| formula | symmetry | method | result |
|---|---|---|---|
| rhombohedral Ba$_{7}$Fe(BO$_{3}$)$_{6}$ | R$\bar{3}$ | r²SCAN+U | ρλ figure of merit along the worst transport axis 164 ×10⁻¹⁶ Ω m²; current spin polarisation P 100 % |
| Y7Au2Te2 | Imm2 | DFT (r2SCAN) | ρλ figure of merit along the worst transport axis 90.5 ×10⁻¹⁶ Ω m²; current spin polarisation P 12 % |
| Ni2CuAgN | P4/mmm | DFT (r2SCAN) | ρλ figure of merit along the worst transport axis 29.6 ×10⁻¹⁶ Ω m²; current spin polarisation P -8 % |
| tetragonal AgGaAl$_{2}$ | P4/mmm | DFT (r2SCAN) | ρλ figure of merit along the worst transport axis 10.2 ×10⁻¹⁶ Ω m² |
| orthorhombic La$_{2}$In$_{2}$Ge | Cmcm | DFT (r2SCAN) | ρλ figure of merit along the worst transport axis 77.3 ×10⁻¹⁶ Ω m²; current spin polarisation P 20 % |
| Hf2TiZn3 | P4/mmm | DFT (r2SCAN) | ρλ figure of merit along the worst transport axis 41.7 ×10⁻¹⁶ Ω m² |
| ScHfZnAl | P4mm | DFT (r2SCAN) | ρλ figure of merit along the worst transport axis 43.5 ×10⁻¹⁶ Ω m²; current spin polarisation P -11 % |
| rhombohedral Sc$_{3}$HfRh$_{4}$ | R$\bar{3}$m | DFT (r2SCAN) | ρλ figure of merit along the worst transport axis 11.1 ×10⁻¹⁶ Ω m² |
| tetragonal SrRhAl$_{6}$ | P4/mmm | DFT (r2SCAN) | ρλ figure of merit along the worst transport axis 25.2 ×10⁻¹⁶ Ω m² |
| tetragonal La$_{2}$RuRh$_{3}$Ge$_{4}$ | P$\bar{4}$m2 | DFT (r2SCAN) | ρλ figure of merit along the worst transport axis 25.0 ×10⁻¹⁶ Ω m² |
| tetragonal Pd$_{2}$PtCu$_{5}$ | I4/mmm | DFT (r2SCAN) | ρλ figure of merit along the worst transport axis 13.9 ×10⁻¹⁶ Ω m² |
| orthorhombic Ta$_{5}$VMo$_{6}$ | Immm | DFT (r2SCAN) | ρλ figure of merit along the worst transport axis 8.45 ×10⁻¹⁶ Ω m² |
| monoclinic Zn$_{5}$Ga$_{7}$ | C2/m | DFT (r2SCAN) | ρλ figure of merit along the worst transport axis 10.4 ×10⁻¹⁶ Ω m² |
| orthorhombic Hf$_{3}$Mn$_{4}$Si$_{4}$ | Immm | DFT (r2SCAN) | ρλ figure of merit along the worst transport axis 110 ×10⁻¹⁶ Ω m² |
| monoclinic Hf$_{3}$Cu$_{2}$Ga$_{4}$ | Cm | DFT (r2SCAN) | ρλ figure of merit along the worst transport axis 24.7 ×10⁻¹⁶ Ω m² |
| orthorhombic Y$_{4}$Ru$_{3}$Rh | Pmmm | DFT (r2SCAN) | ρλ figure of merit along the worst transport axis 11.2 ×10⁻¹⁶ Ω m² |
| rhombohedral CaLa$_{2}$Al$_{9}$ | R$\bar{3}$m | DFT (r2SCAN) | ρλ figure of merit along the worst transport axis 22.8 ×10⁻¹⁶ Ω m² |
| hexagonal BaAcAg$_{4}$ | P6/mmm | DFT (r2SCAN) | ρλ figure of merit along the worst transport axis 36.3 ×10⁻¹⁶ Ω m² |
| monoclinic Zr$_{3}$Fe$_{4}$As$_{4}$ | Pm | DFT (r2SCAN) | ρλ figure of merit along the worst transport axis 128 ×10⁻¹⁶ Ω m² |
| orthorhombic Y$_{2}$AgSi | Amm2 | DFT (r2SCAN) | ρλ figure of merit along the worst transport axis 47.7 ×10⁻¹⁶ Ω m² |
| monoclinic Y$_{4}$Co$_{2}$InGe$_{4}$ | C2/m | DFT (r2SCAN) | ρλ figure of merit along the worst transport axis 113 ×10⁻¹⁶ Ω m² |
| orthorhombic AgAl$_{7}$ | Fmmm | DFT (r2SCAN) | ρλ figure of merit along the worst transport axis 7.95 ×10⁻¹⁶ Ω m² |
| tetragonal La$_{2}$Rh$_{3}$SnGe$_{4}$ | P$\bar{4}$m2 | DFT (r2SCAN) | ρλ figure of merit along the worst transport axis 75.4 ×10⁻¹⁶ Ω m² |
| Nb2CoPt5 | Amm2 | DFT (r2SCAN) | ρλ figure of merit along the worst transport axis 40.3 ×10⁻¹⁶ Ω m² |
| tetragonal Ta$_{4}$Mo$_{3}$Mn | P4/mmm | DFT (r2SCAN) | ρλ figure of merit along the worst transport axis 13.5 ×10⁻¹⁶ Ω m² |
| orthorhombic La$_{4}$SnBiO | Cmcm | r²SCAN+rVV10 | ρλ figure of merit along the worst transport axis 53.5 ×10⁻¹⁶ Ω m²; current spin polarisation P 15 % |
| tetragonal ScMg$_{14}$Ag | P4/mmm | DFT (r2SCAN) | ρλ figure of merit along the worst transport axis 20.5 ×10⁻¹⁶ Ω m² |
| monoclinic Hf$_{2}$Ir$_{3}$Zn$_{2}$ | C2/m | DFT (r2SCAN) | ρλ figure of merit along the worst transport axis 20.1 ×10⁻¹⁶ Ω m² |
| Y2CoGaC | P4/mmm | DFT (r2SCAN) | ρλ figure of merit along the worst transport axis 28.7 ×10⁻¹⁶ Ω m² |
| monoclinic Zr$_{3}$NiPd$_{3}$As$_{4}$ | Pm | DFT (r2SCAN) | ρλ figure of merit along the worst transport axis 213 ×10⁻¹⁶ Ω m² |
| orthorhombic Ca$_{2}$Rh$_{4}$PtB$_{4}$ | Fmmm | DFT (r2SCAN) | ρλ figure of merit along the worst transport axis 80.6 ×10⁻¹⁶ Ω m² |
| tetragonal TaMn$_{2}$Fe$_{5}$ | I4/mmm | DFT (r2SCAN) | ρλ figure of merit along the worst transport axis 43.0 ×10⁻¹⁶ Ω m² |